Simulation summary

r2SCAN-D4/SMD//B3LYP-D4 predicts that the aqueous-phase reaction of two molecules of HF with the low-k SiCOH model cluster Si(CH₃)₂(OH)–OSiH₃ that breaks the Si–O bond (3 further explicit waters, etchant at 1 mol/L, its parts already together, an alternative to the lowest path found, direct path with no adduct) (remark: this method missed its lab check) has a Gibbs energy barrier at 25 °C (largest rise from the reactants or any minimum reached first) of 77.1 kJ/mol.

RPBE//rev-vdW-DF2 predicts that bond scission in CoH(PF₃)₄* to give CoH(PF₃)₃* and PF₃* on the CoSi(100) slab terminated by Co and Si and precovered with silicon at 15.4 atoms/nm² (1.56 nm² cell) (remark: the layer is metastable; a lower path, on which other bonds change too, may exist; it binds differently on the clean surface; the clean surface's cell may differ in width; the clean surface's value is doubtful) has an energy of the transition state less that on the clean surface, both relative to the gas of 0.35 eV.

r2SCAN predicts that Si on the C sublattice at the Si-terminated core of the 90° basal-plane Shockley partial in silicon carbide (P6₃mc) (4H polytype, Burgers vector 1/3⟨1-100⟩, line along ⟨11-20⟩, glide plane (0001), core structure: glide set, with the single-period reconstruction, one defect per 12.3 Å of line) has a distance from Si to its nearest atom (in the bulk, charge 0) of 2.15 Å, a Löwdin charge of Si (in the bulk, charge 0) of -0.21 e and a relaxation volume (in the bulk, charge 0) of 15.7 Å³.

r2SCAN gives an O atom (bonded to 2 In and 2 Zn; 2.55 Å from the defect) at interstitial H (charge +1; as a hydroxyl; nearest metals Zn at 2.5 Å, In at 2.6 Å, In at 2.6 Å, In at 3.0 Å and Zn at 3.2 Å) in amorphous In-Zn oxide (In:Zn = 5:1) (remark: such values missed their lab check; a learned potential made the glass; the sign means little, as η is near 1) a quadrupole coupling C_Q of ¹⁷O of 1.84 MHz and a field-gradient asymmetry η of 0.99.

rev-vdW-DF2//r2SCAN+rVV10 predicts that the reaction Si2Cl6 → SiCl3* + SiCl3* (dissociative adsorption; SiCl3 = trichlorosilyl) on adsorbate-free anatase TiO₂(101) (1.16 nm² cell) (remark: not checked against measurements) has an adsorption energy before reaction (negative if bound) of -0.68 eV, a reaction energy (from the separated reactants to the product) of -0.70 eV and a reaction energy (from the separated reactants to the product, at the best site found) of -0.82 eV.

RPBE ΔSCF on r2SCAN+rVV10 geometries gives a C atom (bonded to H and 2 C, and to W of the surface) of intact adsorbed ZrCp(NMe2)3 on bare W(110) slab (coverage 0.88 per nm²) (remark: not checked against measurements; partly dissociated, with a bond stretched by over 18%) a core-level C 1s binding-energy shift (relative to C bonded to H, 2 C and Zr in gaseous ZrCp(NMe2)3, after adding the adsorbate-free surface's work function) of -1.14 eV.

PBE0-D3(BJ) on r2SCAN+rVV10 geometries gives the reaction Ta-O + HBr → Ta-Br + H-O of one molecule with one Ta-O bond in amorphous Ta2O5 (at one 1.81 Å bond picked as typical, with the attacked Ta bonded to 5 O, and the leaving O to 2 Ta at an angle of 141° to the bond) (remark: a learned potential made the glass; the molecule splits at another bond first; the attacked bond doesn't fully break; the search may have missed a lower form) a theoretical gap of the cell at Γ (in the product) of 5.41 eV.

RPBE gives a single Au atom adsorbed at the B step edge (triangular microfacet) of Co(0001) (remark: the same calculation in r2SCAN+rVV10 missed its lab check on barriers; a lower route may have been missed) a barrier for descending the step by exchange, from its upper edge of 0.490 eV.

r2SCAN on r2SCAN+rVV10 geometries predicts that the reaction Si-O + CH3OH → Si-OCH3 + H-O of one molecule with one Si-O bond in borophosphosilicate glass with three B and two P to 14 Si (modelled as Si28B6P4O75) (at one 1.62 Å bond picked as typical, with the attacked Si bonded to 4 O, and the leaving O to 2 Si at an angle of 143° to the bond) (remark: not checked against measurements; the glass is a bond-switching model) has an energy of the molecule beside the bond before it reacts (relative to the free gas and the empty glass) of 0.43 eV.

r2SCAN+rVV10//rev-vdW-DF2 gives the reaction Rh(MeCp)(chd)* → Rh(chd)* + (MeCp)* on Rh(211) (chd: 1,3-cyclohexadiene) (remark: the same calculation in rev-vdW-DF2 missed its lab check; an adsorbate's ring lies on the surface, and has nearly left its metal; no saddle, as the path falls straight to the products; the slab's lower magnetic state isn't used) an energy of the proposed path's top above the adsorbed reactant of 0.13 eV.

r2SCAN ΔSCF on r2SCAN+rVV10 geometries predicts that a C atom (in C11H10Co2O5; bonded to H, C and 2 Co) of the adsorbed product of the step CCTBA → CO* + C11H10Co2O5* (CCTBA dissociates at its Co-C bond) on bare Al(111) slab (coverage 0.91 per nm²) (remark: not checked against measurements; the product may have lower forms; a charge-transfer final state, so the main line may lie higher) has a core-level C 1s binding-energy shift (relative to C bonded to H, C and 2 Co in gaseous CCTBA, after adding the adsorbate-free surface's work function) of -1.88 eV and a final-state (screening) part of the C 1s shift (relative to C bonded to H, C and 2 Co in gaseous CCTBA, after adding the adsorbate-free surface's work function) of -1.91 eV.

r2SCAN gives an O atom (bonded to 2 In and 1 Ga; 3.25 Å from the defect) at an O vacancy (charge 0; the missing O was bonded to 1 In and 2 Ga; nearest metals In at 1.7 Å, Ga at 1.8 Å, Ga at 2.6 Å, Ga at 3.1 Å and In at 3.8 Å) in amorphous mixed oxide of indium, gallium and zinc in the atomic proportions 3:2:1 (remark: such values missed their lab check; a learned potential made the glass) a quadrupole coupling C_Q of ¹⁷O of 4.76 MHz and a field-gradient asymmetry η of 0.56.

PBEsol gives the band of the N-C stretch of CH2 bonded to C and N (the 4th highest in wavenumber of 4 such; one mode per cell) at the reacting site after the step Hf(NEtMe)4 → Hf(NEtMe)3* + NEtMe* on bare (0001) facet of β-phase Si₃N₄ (1.5 nm² cell) (remark: such values missed their lab check in r2SCAN+rVV10; the product may have lower forms) a harmonic wavenumber of 816 cm-1.

PBE0-D3(BJ)//ωB97X-D3(BJ) gives gaseous Ir(CH3C(O)O)F5 (remark: the doublet is spin-contaminated, so the true gap may be twice this; strong spin-orbit coupling is left out) an energy of the doublet relative to the quartet of 21.1 kJ/mol.

HSE06 gives S at an interstitial site (Sᵢ) in cuprite copper(I) oxide (in the lowest form on its migration path) (remark: a rival form or path lies close; depends on the cell's size; not checked against measurements) a relaxation volume (charge 0) of 21.3 Å³.

RPBE//r2SCAN+rVV10 predicts that the etch step (*O)SiF3 + HCl(g) → *OH + SiClF3(g) (HCl breaking the last Si-O back bond; once the site has reacted with 2 HF) on amorphous SiO2 with 1.4 free OH per nm² (at the Si that starts bonded to F at 1.56, F at 1.57, F at 1.58 and O at 1.59 Å, whose 1.59 Å bond breaks, 1.45 nm² cell) (remark: r2SCAN+rVV10 missed its lab check on barriers; one patch of a glass that a learned potential made; one site of one small amorphous model; the surface is metastable, as it has a lower form) has an activation barrier (from the adsorbed state) of 1.29 eV, a transition-state energy (relative to the separated reactants) of 1.40 eV, a reverse barrier (from the adsorbed products) of 0.98 eV and an overall barrier (largest rise from any state to a later one, desorption included) of 1.40 eV.